Calculated properties

1. hydroxylated α-Al2O3(0001) termination with 15.3 μ-OH/nm², Cl atom (bonded to Al; accepting an H bond from O; Cl-Al 2.19 Å; one of 3 alike) of intact adsorbed Al2Cl6, at a coverage of 0.73/nm²: r2SCAN+rVV10 (remark: partly dissociated, with a bond stretched by over 18%) H-to-acceptor distance in the hydrogen bond received from oxygen 2.28 Å, height z (z = 0 at the top heavy atom of the adsorbate-free surface) 2.6 Å